formula & space group & system & theory & remark & surface energy per unit area [J/m2] \\
\hline
NdCrBeB3 & Cmmm & (201) surface & r2SCAN meta-GGA & - & 1.93 \\
ordered BeTe0.5Se0.5 & P-4m2 & (100) surface & r2SCAN+rVV10 & - & 0.60 \\
SSeW & P-6m2 & (0001) surface & r2SCAN+rVV10 & - & 0.18 \\
As2CoFe2P4 & P-1 & (001) surface, no spin & r2SCAN meta-GGA & - & 1.34 \\
AuGa8Mg2 & P4/mmm & (001) surface & r2SCAN meta-GGA & - & 0.55 \\
LiMoOCl2F3 & P-1 & (01-2) surface & r2SCAN+rVV10 & - & 0.25 \\
Au4HfSc & P4/mmm & (210) surface & r2SCAN meta-GGA & - & 1.61 \\
GeHfI6 & R3 & (2-1-13) surface & r2SCAN meta-GGA & - & 0.11 \\
ordered Ge0.25Si0.75C & Pmc2_1 & (110) surface & r2SCAN meta-GGA & - & 2.63 \\
CuPd2Sn & P4/mmm & (212) surface & r2SCAN meta-GGA & - & 1.14 \\
GdMnNi2Cu2 & Imm2 & (011) surface & r2SCAN meta-GGA & - & 1.61 \\
Al3Ga2Lu3O12 & Ia-3d & (110) surface & r2SCAN meta-GGA & - & 2.13 \\
Ag3Cd3In & Ama2 & (001) surface & DFT (PBEsol) & - & 0.70 \\
Hf2Ti3RhSb3 & P63/mcm & (0001) surface & DFT (PBEsol) & - & 1.43 \\
AuSi2P3 & Cc & (010) surface & r2SCAN meta-GGA & - & 0.67 \\
MgO6PtTe & P321 & (11-21) surface & r2SCAN meta-GGA & may be polar & 1.56 \\
Cs4Be2SnGeTe8 & F222 & (011) surface & r2SCAN+rVV10 & - & 0.17 \\
Sc2Si3 & Fdd2 & (010) surface & r2SCAN meta-GGA & - & 1.23 \\
fluorite-type Ga2Pt & Fm-3m & (331) surface & r2SCAN meta-GGA & - & 1.11 \\
1T-LiS2Ti & P-3m1 & (10-10) surface & r2SCAN meta-GGA & - & 0.70 \\
As2CaO6 & P-31m & (11-22) surface & r2SCAN meta-GGA & - & 0.95 \\
ordered ScGa0.5Al2.5 & P4/mmm & (111) surface & r2SCAN meta-GGA & - & 1.44 \\
BeMgO4Si & Pnma & (011) surface & r2SCAN meta-GGA & - & 1.60 \\
ScWB4 & Pbam & (041) surface & r2SCAN meta-GGA & - & 2.38 \\
GaKS2 & C2/c & (111) surface & r2SCAN+rVV10 & - & 0.51 \\
Al7Co9 & Pm-3m & (110) surface & r2SCAN meta-GGA & - & 2.24 \\
MgIrH2 & P4/mmm & (112) surface & DFT (PBEsol) & perhaps lowered by a distortion & 1.17 \\
AsCa4Li2O2Sb & P4/mmm & (103) surface & r2SCAN+rVV10 & - & 1.16 \\
ordered CdSb0.5As0.5 & P2_1/c & (001) surface & r2SCAN+rVV10 & - & 0.53 \\
Si12C13P & I-4 & (321) surface & r2SCAN meta-GGA & - & 3.53 \\
B6CrMo2P12 & P-62m & (11-20) surface, no spin & r2SCAN meta-GGA & may be polar & 1.84 \\
Na2P2Pd & Cmcm & (010) surface & r2SCAN+rVV10 & - & 0.50 \\